[r2SCAN ΔSCF on r2SCAN+rVV10 geometries] clean W(110), C atom (in C4H10AlO; bonded to 3 H and Al) of reacted AlMe2(OiPr) (split into C4H10AlO (on W) and CH3 (on W)), adsorption density 0.88 nm⁻² (remark: not checked against measurements; other products may be lower; a charge-transfer final state, so the main line may lie higher): C 1s CLS (reference: C bonded to 3 H and Al in gas-phase Al(CH3)2(OiPr), work function φ of the adsorbate-free surface added) = -1.05 eV, final-state (screening) part of the C 1s shift (relative to C bonded to 3 H and Al in gaseous AlMe2(OiPr), after adding the adsorbate-free surface's work function) = -1.99 eV
[HSE06] alpha-quartz SiO2 (P3_221, No. 154), Ag on the Si site, defect charge -2, electron spin 1/2, point symmetry ~C2: sum of Ag atomic spin populations = 0.59 electrons, sum of O atomic spin populations = 0.40 electrons, sum of Si atomic spin populations = 0.01 electrons
[transition-state theory on ωB97M(2)//ωB97M-V] gas-phase reaction Hf(OMe)3(OEt) → HfH(OMe)3 + MeCHO (remark: not checked against measurements; the saddle lies below the separated products): lg(k∞/s⁻¹) at T = 200 °C = -9.4, lg(k∞/s⁻¹) at T = 300 °C = -5.4, lg(k∞/s⁻¹) at T = 400 °C = -2.5
[LDA on r2SCAN+rVV10 geometries] a shorted capacitor of polar (Pca21) Hf0.5Zr0.5O2 (001) between Mo(110) electrodes, 8 cation planes thick, ordered alloy, bcc Mo strained to fit the film, abrupt single-domain model, polarization counted from cubic fluorite, with 1/2 N added for each outermost cation at its top interface, at the bottom electrode (remark: the same calculation in r2SCAN+rVV10 missed its lab check; includes any change in the interface's bonding): change in electron barrier height on polarisation reversal (pointing away from the electrode minus towards it) = 0.13 eV
[RPBE] adsorbed OH on bare Cu(100), molecularly adsorbed at 0.99 per nm²: d_min(O_ads-Cu_surf) = 2.22 Å
[r2SCAN+rVV10] substrate-free 1L 2H-WS2 containing an intralayer H interstitial (remark: the same atoms are lower as another defect; not checked against measurements): binding energy of the free neutral atom to the sheet (positive if bound) = 0.39 eV
[PBE0-D3(BJ)] gas-phase reaction Rh(MeCp)(cod) → Rh(cod) + MeCp, cod: 1,5-cyclooctadiene (remark: not checked against measurements): bond dissociation enthalpy at 298 K = 374.2 kJ/mol, entropy of reaction at 298 K and 1 bar = 216 J/(mol K)
[r2SCAN+rVV10//rev-vdW-DF2] CHCHCHCHC adsorbed on Ir(211) (remark: the same calculation in rev-vdW-DF2 missed its lab check): energy of formation from CH4(g) and H2(g) = 4.17 eV
[CCSD(T)//ωB97X-D3(BJ)] gaseous Si(NEt2), name: (diethylamido)silicon (remark: not checked against measurements; a ground state's spin is unsure; more diffuse functions might bind the anion more): AEA = 0.15 eV, anion VDE = 0.21 eV
[r2SCAN+rVV10//rev-vdW-DF2] reaction TaN* → Ta* + N* on N-terminated ε-TaN(10-11) (remark: the same calculation in rev-vdW-DF2 missed its lab check; the barrier may be far too high, as the path may not begin at the reactant's lowest pose): reaction barrier measured from the adsorbed reactant = 1.85 eV
[r2SCAN] Si (P6_3/mmc, No. 194), slip by 1/3[2-1-10] on the (0001) plane, on the shuffle plane: length of the slip vector, b = 3.832 Å
[rev-vdW-DF2] the reaction CCCCO* → CCC* + CO* on Mo(110): d(C–C) at the saddle point for the bond being cleaved = 1.79 Å, transition-state imaginary-mode wavenumber with immobile slab atoms, sign dropped = 252 1/cm, net Bader charge of the adsorbate at the transition state = -2.19 e, ΔZPE‡ (forward) = -0.04 eV
[B2GP-PLYP-D3(BJ)//ωB97X-D3(BJ)] the gas-phase dissociative ionization e⁻ + TaCl(NH2) → TaCl⁺ + NH2 + 2 e⁻ (remark: not checked against measurements; a ground state's spin is unsure): thermochemical threshold at 0 K = 12.09 eV
[r2SCAN] amorphous indium gallium oxide with an atomic In:Ga ratio of 3:1, O atom (bonded to 2 In and 1 Ga; 3.54 Å from the defect) at an O vacancy (charge +2; the missing O was bonded to 4 In; nearest metals In at 2.0 Å, In at 2.2 Å, In at 2.3 Å, In at 3.0 Å and Ga at 3.2 Å) (remark: not checked against measurements; a learned potential made the glass; without the cell's charged background, about 0.2 eV higher per unit of positive charge; with the core hole its sign may differ): initial-state O 1s core-level binding energy shift relative to the O average in the defect-free film = 0.12 eV, initial-state O 1s core-level binding energy shift relative to the same atom in the defect-free structure = 0.42 eV
[r2SCAN+rVV10] fluorinated monoclinic ZrO2(-111), with 18.0 F per nm², etch step *ZrF5 + *O + HF(g) + H2O(g) → *ZrF5-F + *O-H + H2O(g) (HF splitting its H-F bond over ZrF5 and O, with H2O as the proton's relay), 1.33 nm² cell (remark: the surface is metastable, as it has a lower form): ZPE correction to the co-adsorption energy of the two molecules in the pre-reaction state = 0.22 eV
[HSE06 on r2SCAN geometries] amorphous InGaZnO4 of low density (4.75 g/cm³), In atom (bonded to 4 O; to 5 O without the defect; 2.57 Å from the defect) at an O vacancy (charge 0; the missing O was bonded to 2 In, 1 Ga and 1 Zn; nearest metals Zn at 1.8 Å, Ga at 1.9 Å, In at 2.6 Å, In at 2.6 Å and Ga at 3.3 Å) (remark: such values missed their lab check, which had only other elements; a learned potential made the glass): indium-115 quadrupolar coupling C_Q = 407 MHz
[r2SCAN+rVV10] porous organosilica glass (SiCOH) with Me/Si = 2/3 (simulation cell: Si27C18O45H54), one CO molecule, single-cell bottleneck, center-to-nearest-atom distance 3.02 Å in the pristine glass, closest approach 2.97 Å between O and H (remark: the glass is a bond-switching model; a lower path may be missing; the top is approximate, as no saddle converged): jump distance = 6.1 Å, largest shift in position of a glass atom from before to after the hop = 0.2 Å, migration energy Em for that individual jump from its shallower side, computed with coarser settings = 0.03 eV, diffusion barrier of that individual hop from its more stable site, with coarser settings = 0.07 eV
[r2SCAN] periclase (MgO), Fe on the Mg site, charge state +1, 5 unpaired electrons: d(Fe–O) for the 6 closest O atoms = 2.05 Å, Fe–O stretching force constant for the 6 nearest O neighbors = 2.6 eV/Å²
[rev-vdW-DF2] bilayer of WSSe (S-W-Se from the bottom) on WSSe (Se-W-S from the bottom) midway between AbA BaB and AbA CbC stacking, site order: bottom to top, uppercase = anion (remark: not checked against measurements; sensitive to the choice of valence shells): total energy referenced to the AbA BaB-stacked structure = 19.71 meV per unit cell, d_int (distance between the layers' facing atomic planes) = 3.150 Å
[harmonic transition-state theory on r2SCAN+rVV10//rev-vdW-DF2] elementary step BH2* + * → BH* + H* on Ru(10-15) (remark: the same calculation in rev-vdW-DF2 missed its lab check on barriers): log10 kf(200 °C) in s⁻¹ = 11.9, log10 kf(300 °C) in s⁻¹ = 12.1, log10 kf(400 °C) in s⁻¹ = 12.3, log10(k_rev/s⁻¹) at 300 °C, per site at unit coverages = 9.2
[ωB97X-D3(BJ)] gaseous PtBr⁻, singlet, anion of: platinum monobromide: zero point energy (ZPE) = 0.015 eV, harmonic vibrational frequency = 249 1/cm
[r2SCAN+rVV10 with PBEsol's Born charges and ε∞] SrHfO3-based perovskite alloy with 1 Ta on the Hf sublattice and 1 N on the O sublattice per 8 formula units, lowest-energy configuration found, zero stress, space group P1, pseudocubic axes a ≤ b ≤ c, single-domain response at 0 K and constant strain (remark: this method missed its lab check; the cell is polar, so this may be a frozen ferroelectric's response): average static dielectric constant = 30.8, static relative permittivity along the a axis = 31.1, b-axis static k value = 30.4, zero-frequency relative permittivity for E ∥ c = 30.8
[r2SCAN+rVV10//rev-vdW-DF2] elementary step SiCl2* + * → SiCl* + Cl* on CoSi2(111) with Si termination (remark: the same calculation in rev-vdW-DF2 missed its lab check): reaction barrier measured from the adsorbed reactant = 0.80 eV, Ea,app (from the gas-phase reactant) = -1.95 eV
[ωB97X-D3(BJ)] gaseous AlMe2Cl⁺, doublet, cation of: chlorodimethylaluminium (DMAC): Al partial atomic charge (Hirshfeld) = 0.73 e, least positive q_Hirshfeld on one Me ligand = 0.04 e, most positive Hirshfeld partial charge among the CH3 ligands = 0.30 e, Cl partial atomic charge (Hirshfeld) = -0.07 e, Hirshfeld spin population on the Al atom = 0.12, lowest spin population on any one methyl ligand from Hirshfeld analysis = 0.15
[ωB97M-V/SMD//B3LYP-D4] the aqueous cleavage of the Si-O bond of Si(OH)2-O in the ring Si(OH)2O(Si(OH)2O) (a cluster model of strained SiO2) by HF with H3O⁺, 3 further explicit waters, etchant at 1 mol/L, its parts already together, associative path (remark: this method missed its lab check; a structure keeps a stray imaginary mode): Gibbs free energy ΔG at 25 °C of the second transition state, involving cleavage of the Si–O bond and 3 hydrogen transfers, referenced to infinitely separated reactants = 6.3 kJ/mol
[HSE06 + transition-state theory with a kT/h prefactor] Ge2Si≡Si• center near the interface of HfO2/SiO2 with Si0.75Ge0.25(001) coherently strained to Si, 0.6 Å into the Si0.75Ge0.25 from interface 4, the lower (001) face of Si0.75Ge0.25 against SiO2, total charge 0, reaction: Si-H + NH3 → Si-NH2 + H2 (remark: one path at one site in one model; the bonds that change differ from those named; an end point may not be fully relaxed; more than one step, with one saddle converged; not checked against measurements): base-10 logarithm of the zero-point-corrected forward rate in s⁻¹ at 125 °C = -1.3, base-10 logarithm of the zero-point-corrected forward rate in s⁻¹ at 400 °C = 4.8
[r2SCAN+rVV10] (100) surface of β-ZrF4, reaction Zr* + 4 F* + NH3(g) → Zr vacancy + ZrF3(NH2)(g) + HF(g) at a top Zr atom (originally bonded to 6 F), surface area of 1.54 nm² per cell (remark: this method missed its lab check on which materials etch): total reaction energy per atom removed = 4.71 eV
[RPBE//rev-vdW-DF2] CHC-covered Al/Rh-terminated RhAl(110), in-plane cell area 1.01 nm² (remark: not checked against measurements; the surface itself rearranges; lies above a mixture of thinner and denser layers in rev-vdW-DF2): average formation energy per adsorbate at a coverage of 9.9 nm⁻², relative to gas-phase CH4 and H2 = 4.82 eV
[HSE06-D3//r2SCAN+rVV10] AlCl3 on the fluorinated (111) surface of bixbyite Y2O3 carrying 9.3 F atoms per nm², molecularly adsorbed at 0.52 per nm² (remark: not checked against measurements; one of several forms of this termination): energy of adsorption from half an isolated Al2Cl6 molecule = -2.73 eV
[PBEsol ΔSCF on r2SCAN+rVV10 geometries] β-Si3N4(0001) with 6.0 NH2 and 6.0 NH per nm², W atom (in C10H24N3W; bonded to 3 N, and to N of the surface) of the adsorbed product of the step N-H* + W(NtBu)2(NMe2)2 → N-W(NtBu)2(NMe2)* + HNMe2, coverage 0.67 per nm² (remark: not checked against measurements; the product may have lower forms; less sure for a transition metal in a compound): core-level W 4f7/2 binding-energy shift (relative to W bonded to 4 N in gaseous W(NtBu)2(NMe2)2) = -0.84 eV
[LDA] Pca2₁ HfO2, εxx = εyy = -2% referred to the polar phase's (111) plane, this phase's own lowest-energy orientation (remark: not checked against measurements): relative energy with respect to the ferroelectric Pca2_1 film = 0.0 meV per formula unit
[r2SCAN on r2SCAN+rVV10 geometries] amorphous SiO_x (x = 1.75) in a supercell of composition Si40O70, one Ar atom, most stable site in a single supercell, center 3.17 Å from the nearest unperturbed host atom, shortest guest–host distance d(Ar–O) = 3.24 Å (remark: not checked against measurements; the glass is a bond-switching model): incorporation energy relative to the isolated gas species (negative if bound) = -0.06 eV